DFT results

cubic Ti3Mn in Fm-3m; r2SCAN+rVV10; compression modulus: 91 GPa